DFT results

formula  symmetry  method  result
Ag2Au4Ga3  #64  r2SCAN  nearest neighbours (Au–Ga) 2.54 Å; nearest neighbours (Ag–Au) 2.87 Å
C5H5BF4KNO  Pbcm  r²SCAN+rVV10  nearest neighbours (O–H) 0.98 Å; nearest neighbours (C–H) 1.08 Å; nearest neighbours (C–N) 1.34 Å; nearest neighbours (C–F) 1.35 Å; nearest neighbours (C–C) 1.38 Å; nearest neighbours (B–F) 1.40 Å
Co4Ga3Ge  #123  r2SCAN  nearest neighbours (Co–Ge) 2.46 Å; nearest neighbours (Co–Ga) 2.47 Å
La2Pd3AuGe4  #115  r2SCAN  nearest neighbours (Pd–Ge) 2.48 Å; nearest neighbours (Au–Ge) 2.60 Å; nearest neighbours (La–Ge) 3.34 Å
C6H2CdN2O4  #14  r²SCAN+rVV10  nearest neighbours (C–H) 1.08 Å; nearest neighbours (C–O) 1.25 Å; nearest neighbours (C–N) 1.33 Å; nearest neighbours (Cd–O) 2.25 Å
Nd2(CO3)3  #199  r2SCAN  nearest neighbours (C–O) 1.28 Å; nearest neighbours (Nd–O) 2.46 Å
Y8As3PSe4  #166  r2SCAN  nearest neighbours (Y–P) 2.79 Å; nearest neighbours (Y–As) 2.84 Å; nearest neighbours (Y–Se) 2.94 Å
orthorhombic MnCoSi  Pnma  r2SCAN  nearest neighbours (Co–Si) 2.24 Å; nearest neighbours (Mn–Si) 2.54 Å
Sr2PdPt3Sb4  P-4m2  r2SCAN  nearest neighbours (Pt–Sb) 2.64 Å; nearest neighbours (Pd–Sb) 2.71 Å; nearest neighbours (Sr–Pd) 3.47 Å
EuNiIn2  #63  r2SCAN  nearest neighbours (Ni–In) 2.67 Å; nearest neighbours (Eu–Ni) 2.94 Å
Li2NiP2  #127  r2SCAN  nearest neighbours (Ni–P) 2.20 Å; nearest neighbours (Li–P) 2.57 Å
Hf4C2SbS  #187  r2SCAN  nearest neighbours (Hf–C) 2.29 Å; nearest neighbours (Hf–S) 2.66 Å; nearest neighbours (Hf–Sb) 2.97 Å
Zr10GeSb6  P-31m  r2SCAN  nearest neighbours (Zr–Ge) 2.69 Å; nearest neighbours (Zr–Zr) 2.92 Å; nearest neighbours (Zr–Sb) 2.94 Å
Sr2RhTaO6  #225  r2SCAN  nearest neighbours (Ta–O) 1.96 Å; nearest neighbours (Rh–O) 2.01 Å; nearest neighbours (Sr–O) 2.81 Å
Rb2Tl2SnCl6  C2/m  r²SCAN+rVV10  nearest neighbours (Sn–Cl) 2.85 Å; nearest neighbours (Tl–Cl) 3.13 Å; nearest neighbours (Rb–Cl) 3.22 Å
BaAu2Zn  #166  r2SCAN  nearest neighbours (Au–Zn) 2.71 Å; nearest neighbours (Ba–Au) 3.40 Å
PdAs2F8  C2/m  r²SCAN+rVV10  nearest neighbours (As–F) 1.73 Å; nearest neighbours (Pd–F) 2.01 Å
KOsONCl5  #11  r²SCAN+rVV10  nearest neighbours (O–N) 1.14 Å; nearest neighbours (Os–N) 1.75 Å; nearest neighbours (Os–Cl) 2.32 Å; nearest neighbours (K–Cl) 3.21 Å
Ba5Bi2OTe  #123  r²SCAN+rVV10  nearest neighbours (Ba–O) 2.61 Å; nearest neighbours (Ba–Te) 3.35 Å; nearest neighbours (Ba–Bi) 3.71 Å
GaI2  C2/m  r²SCAN+rVV10  nearest neighbours (Ga–Ga) 2.42 Å; nearest neighbours (Ga–I) 2.52 Å
MgZnGeO4  #74  r2SCAN  nearest neighbours (Ge–O) 1.78 Å; nearest neighbours (Mg–O) 2.07 Å; nearest neighbours (Zn–O) 2.09 Å
KAg2SnBr8  P-1  r²SCAN+rVV10  nearest neighbours (Ag–Br) 2.55 Å; nearest neighbours (Sn–Br) 2.59 Å; nearest neighbours (K–Br) 3.23 Å
Sr3ZnSn3  #12  r2SCAN  nearest neighbours (Zn–Sn) 2.78 Å; nearest neighbours (Sn–Sn) 2.95 Å; nearest neighbours (Sr–Sn) 3.39 Å
MgNi3B  #221  r2SCAN  nearest neighbours (Ni–B) 1.91 Å; nearest neighbours (Mg–Ni) 2.71 Å